| crystal | space group | theory | cell volume per atom [Å³ per atom] |
|---|---|---|---|
| tetragonal Sr2Pd3Ga4Ge | P-4m2 | DFT-r2SCAN | 20.1 |
| tetragonal FrRbH2Cl4 | I422 | r²SCAN+rVV10 | 28.4 |